With r²SCAN with HSE06 band edges, we obtain for the O vacancy in lutetium orthotantalate [I4_1/a, #88] (remark: further charges may be stable) a number of unpaired electrons in the +2 charge state of 0.00, a number of unpaired electrons in the +1 charge state of 1 and a number of unpaired electrons in the 0 charge state of 0.00.